First-principles data

| Crystal | Symmetry | Case | Method | Remark | Substitution energy E_sub [eV] |
|---|---|---|---|---|---|
| Zr2NiSi2 | No. 12 | Si-site In (In_Si) (4-fold site), 1 in 12 | DFT-LDA | doubtful: it includes the strain energy of another functional's geometry | 1.91 |
| ZrAu2Ga | Fm-3m | Cd substituting for Au, 1 in 16 | r2SCAN+D3(BJ)+SOC | - | 0.91 |